Compound & Symmetry & Case & Functional & Result \\
\hline
Mg$_{14}$GaSn & P4/mmm, tetragonal & 119Sn Mössbauer parameters & r²SCAN & chemical isomer shift of tin relative to SnO$_2$ or CaSnO$_3$ 2.10 mm/s; electric quadrupole splitting at the tin nucleus -0.38 mm/s; tin electric field gradient (V$_{zz}$) 4.61 ×10²¹ V/m²; electric field gradient asymmetry η at the tin nucleus 0.00 \\
YNiSb & F-43m, cubic & - & r²SCAN & Ni–Sb nearest-neighbor distance 2.74 Å; Y–Ni nearest-neighbor distance 2.74 Å \\
C$_{12}$H$_8$MnN$_2$Se$_3$Sn & P-1, triclinic & - & r2SCAN+rVV10 shifted to the HSE06 gap & computed absorption edge offset above E$_g$ 0.01 eV; optical absorption edge at 10 μm⁻¹ (direct transitions only) 3.68 eV; direct-transition absorption coefficient α(589 nm) 0.00 per μm; η$_{max}$ of an ideal 0.5 μm thick solar cell (direct transitions only) 12.8 % \\
Cs$_3$TmBi$_2$Se$_6$ & C2/m, monoclinic & - & r2SCAN+rVV10 & energy separation between the two highest valence bands 0.18 eV \\
PtInS & Pmn21 & - & r²SCAN & ρλ along the worst axis 63.9 ×10⁻¹⁶ Ω m² \\
Ca$_2$GdO$_3$ & P-3m1, trigonal & - & r²SCAN & Ca–O nearest-neighbor distance 2.39 Å; Gd–O nearest-neighbor distance 2.44 Å \\
MnFeCl$_4$ & C2/m, monoclinic & - & r2SCAN+U+rVV10 & C44 5.2 GPa; C55 6.8 GPa; C66 3.9 GPa; C15 1.6 GPa; C25 -1.7 GPa; C35 0.0 GPa \\
MnGeS$_4$ & C2/m, monoclinic & - & r2SCAN+rVV10 shifted to the HSE06 gap & computed absorption edge offset above E$_g$ 0.68 eV; optical absorption edge at 10 μm⁻¹ (direct transitions only) 1.77 eV; direct-transition absorption coefficient α(589 nm) 27 per μm; η$_{max}$ of an ideal 0.5 μm thick solar cell (direct transitions only) 15.3 % \\
CaMg2In & F-43m & - & r²SCAN & indium 5s occupation number per atom 1.6; occupied In 5s band centre relative to E$_F$ -5.75 eV; indium 5p occupation number per atom 3.7; occupied In 5p band centre relative to E$_F$ -2.12 eV \\
NbMo2O6 & P42nm & - & r2SCAN+U & largest magnetic moment from the spin density integrated over an atomic sphere 1.68 μB; mean spin-splitting energy over the uppermost 1 eV of the occupied bands 0.062 eV; mean spin splitting ⟨ΔE$_s$⟩ of the empty bands (lowest 1 eV) 0.082 eV; altermagnetic stabilisation energy, min E$_{other}$ − min E$_{AM}$ 7.1 meV per magnetic atom \\
Sc5Cu4In & P4/mmm & - & r²SCAN & energy width ΔE of the hyperbolic window 0.00 eV; avg. Im ε$_{inter}$ for λ from 800 to 2500 nm 19 \\
LaYAg & I4mm, tetragonal & - & r²SCAN & lanthanum electric field gradient (V$_{zz}$) -4.82 ×10²¹ V/m²; electric field gradient asymmetry η at the lanthanum nucleus 0.00; La quadrupolar coupling constant C$_Q$ (absolute value) 24.0 MHz; La NQR frequency ν$_{NQR}$ (highest line) 5.14 MHz; yttrium electric field gradient (V$_{zz}$) 4.27 ×10²¹ V/m²; electric field gradient asymmetry η at the yttrium nucleus 0.00 \\
Ag$_2$MnF$_6$ & P-3, trigonal & - & HSE & computed band-gap energy 2.9 eV \\
Y$_3$Ga$_2$Sn$_2$ & Immm, orthorhombic & - & r²SCAN & imaginary dielectric function ε$_2$ (interband only) at 3 eV 13; imaginary dielectric function ε$_2$ (interband only) at 5 eV 9.7 \\
La$_2$ScRh$_4$As$_3$ & P-4m2, tetragonal & - & r²SCAN & plasma frequency ω$_p$ 2.10 eV; square root of the mean-square Fermi velocity 2.27 ×10⁵ m/s; ρλ 28.1 ×10⁻¹⁶ Ω m²; lowest plasma frequency ω$_p$ 1.68 eV; ω$_p$,max 2.28 eV; ρλ along the most favorable axis 24.1 ×10⁻¹⁶ Ω m² \\
AcGeBO$_5$ & P3$_1$21, trigonal & - & r²SCAN & germanium 4p occupation number per atom 1.0; occupied Ge 4p band centre relative to the VBM -4.08 eV; boron 2p occupation number per atom 1.0; occupied B 2p band centre relative to the VBM -5.69 eV; oxygen 2p occupation number per atom 4.9; occupied O 2p band centre relative to the VBM -2.62 eV \\
Sc$_3$Rh$_3$Ge$_2$Si & P-62m, hexagonal & - & r²SCAN & Sc 3d PDOS at E$_F$ (states/eV/Sc atom) 0.33; Rh 4d PDOS at E$_F$ (states/eV/Rh atom) 0.40; Ge 4s PDOS at E$_F$ (states/eV/Ge atom) 0.022; Ge 4p PDOS at E$_F$ (states/eV/Ge atom) 0.14; Si 3p PDOS at E$_F$ (states/eV/Si atom) 0.25 \\
BaY$_3$F$_{11}$ & P-1, triclinic & - & r2SCAN shifted to the HSE06 gap & optical absorption edge at 1 μm⁻¹ (direct transitions only) 9.57 eV; computed absorption edge offset above E$_g$ 0.08 eV; optical absorption edge at 10 μm⁻¹ (direct transitions only) 10.25 eV; direct-transition absorption coefficient α(589 nm) 0.00 per μm; η$_{max}$ of an ideal 0.5 μm thick solar cell (direct transitions only) 0.0 % \\
CaLaPt$_5$Ge$_2$ & P4/mmm, tetragonal & - & r²SCAN & real part of the dielectric function at 633 nm -7.4; optical dielectric constant (imaginary part, 633 nm) 28 \\
Bi$_3$NF$_6$ & Pbcm, orthorhombic & - & r²SCAN & bulk modulus B$_0$ 65 GPa \\
Sm$_2$OS$_2$ & P2$_1$/c, monoclinic & - & r²SCAN & bulk modulus B$_0$ 93 GPa \\
CsNiAsO4 & R-3 & - & r2SCAN+U & largest magnetic moment from the spin density integrated over an atomic sphere 1.72 μB \\
MnNpCl$_5$ & C2/c, monoclinic & - & r2SCAN+U & magnitude of m$_s$(Mn) with SOC 4.35 μB; magnitude of m$_s$(Np) with SOC 3.58 μB \\
KTl$_2$OsCl$_8$ & P2/m, monoclinic & - & r2SCAN+rVV10 & potassium electric field gradient (V$_{zz}$) -1.37 ×10²¹ V/m²; electric field gradient asymmetry η at the potassium nucleus 0.71; K quadrupolar coupling constant C$_Q$ (absolute value) 2.00 MHz; K NQR frequency ν$_{NQR}$ (highest line) 1.08 MHz; thallium electric field gradient (V$_{zz}$) 15.6 ×10²¹ V/m²; electric field gradient asymmetry η at the thallium nucleus 0.69 \\